We ran DFT (r2SCAN) on Ti6CN5 in P-1, No. 2 and found that its electronic DOS in a window of about ±0.4 eV centered on the Fermi energy is 0.384 states/eV per atom.
When ordered Si0.125Ge0.875 in Cm, No. 8 is calculated with DFT (LDA), the electronic DOS in a window of about ±0.4 eV centered on the Fermi energy is 0.072 states/eV per atom.
When a neutral vacant carbon site (site 5 of 5) in MoSi4C5 in P3m1, No. 156 (40 atoms per supercell) is calculated with GFN1-xTB (tight binding), the electronic DOS in a window of about ±0.4 eV centered on the Fermi energy is 0.317 states/eV per atom.
We ran DFT (LDA) on a boron substitutional on carbon (next to 3 Si and 1 W) in WSiC2 in P3m1, No. 156 (1/16 substitution) and found that its electronic DOS in a window of about ±0.4 eV centered on the Fermi energy is 0.342 states/eV per atom.
We ran DFT-PBE on a titanium substitutional on zirconium in ZrAlB4 in Pmmm, No. 47 ((001) biaxial strain ε = +1% (a {10-10} plane of the underlying hexagonal structure), substituted fraction 1/4) and found that its electronic DOS in a window of about ±0.4 eV centered on the Fermi energy is 0.188 states/eV per atom.
When B4N2AsP in P1, No. 1 is calculated with GFN1-xTB (tight binding), the electronic DOS in a window of about ±0.4 eV centered on the Fermi energy is 0.164 states/eV per atom.
When a neutral O interstitial in FeNiB2 in I-4m2 (32-atom cell) is calculated with DFT-PBEsol, the electronic DOS in a window of about ±0.4 eV centered on the Fermi energy is 0.542 states/eV per atom, the DOS spin polarization near EF is -23.22 %, the cell spin magnetic moment is 4.926 μ_B and the maximum spin magnetic moment on a single atom is 1.144 μ_B.
When a neutral vacant carbon site (next to 2 Nb and 4 Ta) in ordered Ta0.5Nb0.5C in P4/mmm, No. 123 (32 atoms per supercell) is calculated with DFT (LDA), the electronic DOS in a window of about ±0.4 eV centered on the Fermi energy is 0.352 states/eV per atom.
When neutral hydrogen at an interstitial site in Tl2WCl6 in Fm-3m, No. 225 (36 atoms per supercell) is calculated with DFT-PBEsol (remark: doubtful), the electronic DOS in a window of about ±0.4 eV centered on the Fermi energy is 0.801 states/eV per atom.
When a neutral selenium-on-sulfur antisite defect (next to 3 Ti) in TiMoS2Se2 in P3m1, No. 156 (24 atoms per supercell) is calculated with PBE+D3(BJ), the electronic DOS in a window of about ±0.4 eV centered on the Fermi energy is 0.268 states/eV per atom.
We ran SCAN on a neutral vacant platinum site in Cr3Si-type Mo3Pt (32 atoms per supercell) and found that its electronic DOS in a window of about ±0.4 eV centered on the Fermi energy is 0.920 states/eV per atom.
When HfTa2NbC4 in Cmmm, No. 65 is calculated with MS2, the electronic DOS in a window of about ±0.4 eV centered on the Fermi energy is 0.295 states/eV per atom.
When a neutral vacant molybdenum site in MoFe3 in P63/mmc, No. 194 (24 atoms per supercell) is calculated with DFT (r2SCAN) (remark: doubtful), the electronic DOS in a window of about ±0.4 eV centered on the Fermi energy is 0.986 states/eV per atom, the DOS spin polarization near EF is -57.47 %, the cell spin magnetic moment is 29.69 μ_B and the maximum spin magnetic moment on a single atom is 2.243 μ_B.
We ran DFT (r2SCAN) on a neutral niobium-on-titanium antisite defect in TiNbCuAl5 in P4/mmm, No. 123 (32 atoms per supercell) and found that its electronic DOS in a window of about ±0.4 eV centered on the Fermi energy is 0.615 states/eV per atom.
We ran DFT-PBE on Pb substituting for Sb (5-fold site) in LaPd2Sb2 in P4/nmm (25% Pb) and found that its electronic DOS in a window of about ±0.4 eV centered on the Fermi energy is 0.466 states/eV per atom.
When NiCu3Al4 in P4/mmm, No. 123 is calculated with DFT (LDA), the electronic DOS in a window of about ±0.4 eV centered on the Fermi energy is 0.243 states/eV per atom.